[B2GP-PLYP-D3(BJ)//ωB97X-D3(BJ)] gas-phase ion-pair formation e⁻ + Pt(MeCp)Me → Pt(MeCp)⁺ + CH3⁻ + e⁻ (remark: not checked against measurements; a ground state's spin is unsure): thermochemical threshold energy at 0 K = 9.64 eV